1. Ca2MgWN4 in Pmn21, (010) surface, 12.8 Å film: TASK ionization potential 2.7 eV
2. RbTlS(11-20) surface in P3m1, film thickness 10.7 Å: r²SCAN ionization potential 3.9 eV
3. LiCrGe2O6(001) surface in C2/c, film thickness 10.2 Å: HSE06 ionization potential 7.1 eV
4. LaCu2F6(110) surface in C2/m, film thickness 7.4 Å: HISS (remark: doubtful: this k-mesh is coarse for a metal) ionization potential 5.8 eV
5. ScOI, sheet: optB88-vdW ionization potential 5.9 eV
6. Pb2SnSTe2 in P3m1, (11-20) surface, 4.4 Å film: r²SCAN ionization potential 4.9 eV
7. Li2CaAg2P2(10-11) surface in R-3m, film thickness 10.9 Å: MS-B86bl ionization potential 3.4 eV
8. RbNaSe in P4/nmm, (100) surface, 12.0 Å film: LAK ionization potential 4.0 eV
9. BaAlSnH in P3m1, (11-20) surface, 9.1 Å film: mTASK ionization potential 3.6 eV
10. Cs2NaTiBr6, (110) film, approx. thickness 8 Å, Cl instead of the outermost Br: r²SCAN ionization potential 4.7 eV
11. TiGeTe4 in Cmc21, sheet, 1-layer: rVV10 ionization potential 4.7 eV
12. MgPbSnS3 in P3m1, (11-20) surface, 9.9 Å film: HISS ionization potential 4.7 eV
13. Ca2N2S(010) surface in C2/c, film thickness 3.9 Å: HSE06 ionization potential 3.2 eV
14. Cu2GeS3(100) surface in Imm2, film thickness 3.7 Å: r2SCAN+SOC ionization potential 5.0 eV
15. Tl2HgSnTe4(100) surface in I-42m, film thickness 12.6 Å: r²SCAN ionization potential 5.4 eV
16. LaLuO3 in P63/mmc, (11-20) surface, 7.6 Å film: r²SCAN ionization potential 4.5 eV
17. Zn2NBr in Pna21, (100) surface, 9.3 Å film: HSE06 ionization potential 6.3 eV
18. laurionite-type SrHOI(010) surface, film thickness 10.5 Å: r2SCAN+D3(BJ) ionization potential 5.4 eV
19. Sr2Pb in Pnma, (001) surface, 15.1 Å film: r2SCAN+SOC ionization potential 2.6 eV
20. KZn4P3(11-20) surface in R-3m, film thickness 10.0 Å: sX-LDA ionization potential 4.7 eV
21. RaSb2O6 in P-31m, (11-20) surface, 8.0 Å film: HSEsol ionization potential 8.0 eV
22. ZnO(100) surface in Pnma, film thickness 19.8 Å: r2SCAN+D3(BJ)-ATM ionization potential 6.1 eV [observed: ZnO (P63mc): ionisation energy 7.82 eV (photothreshold)]
23. InGa4AsSb4 in Imm2, (100) surface, 8.7 Å film: HISS+SOC ionization potential 5.2 eV
24. VTeSe4 in P-1, sheet, 1-layer: r2SCAN+rVV10 ionization potential 5.2 eV